DFT results

According to LC-ωPBE-D3(BJ)/SMD//B3LYP-D4, the aqueous cleavage of the Si-O bond of Si-OH at a corner of the cage Si4O6, whose other corners bear H (a cluster model of SiO2) by HF (microsolvated by 3 extra waters, 1 mol/L etchant, associative route) (remark: this method missed its lab check) has a Δ‡G at 25 °C (greatest increase from the reactants or any preceding local minimum) of 46.4 kJ mol⁻¹ and a per-bond log10 TST rate (rate in s⁻¹) for 1 M etchant at T = 25 °C of 4.7.
At the PBE0-D3(BJ)/SMD//B3LYP-D4 level, the aqueous-phase H₂O₂ oxidation of the Si-Si bond in a Si(OH)₃-Si(SiH₃)(GeH₃)₂ cluster representing SiGe (extra explicit H2O: 3, etchant: 1 mol/L, reaction type: multistep oxidation) (remark: this method missed its lab check) shows a Δ‡G at 25 °C (greatest increase from the reactants or any preceding local minimum) of 82.4 kJ mol⁻¹ and a per-bond log10 TST rate (rate in s⁻¹) for 1 M etchant at T = 25 °C of -1.6.
According to ωB97M-V/SMD//B3LYP-D4, HF-assisted hydrolysis of the Si–O bond in the SiO₂ cluster model SiF₃-OSi(OH)₃ in aqueous solution (microsolvated by 3 extra waters, 1 mol/L etchant, associative route) (remark: this method missed its lab check; another of the molecules may react from a side branch more easily) has a Δ‡G at 25 °C (greatest increase from the reactants or any preceding local minimum) of 36.6 kJ mol⁻¹ and a per-bond log10 TST rate (rate in s⁻¹) for 1 M etchant at T = 25 °C of 6.4.
At the PBE0-D3(BJ)/SMD//B3LYP-D4 level, the reaction of H₃PO₄ with Ge(OH)₂F–OSiH₃ (model compound for oxidized SiGe) that cleaves the Ge–O linkage in aqueous solution (1 M etchant, 3 more waters treated explicitly, associative channel, distinct from the lowest-lying path found) (remark: this method missed its lab check) shows a Δ‡G at 25 °C (greatest increase from the reactants or any preceding local minimum) of 54.6 kJ mol⁻¹.